* orthorhombic PNO [I212121, #24], (010) in-plane biaxial strain of -1%: r²SCAN strain-induced change in total energy 2.097 meV atom⁻¹, half-trace of the in-plane stress tensor (compression negative) -2.113 GPa